Simulation summary

HSE12s predicts that an Al-for-Ge substitution (Al_{Ge}) in GeSi4C4Sn (space group Cm, monoclinic) (1/5 substitution) has a near-Fermi-level density of states (DOS, window half-width ≈ 0.4 eV) of 0.076 states/eV per atom. HSE06 hybrid DFT predicts that the (100) surface of Mg2PtPd3 (space group Cmmm) (8.0 Å film) has a work function Φ of 4.3 eV.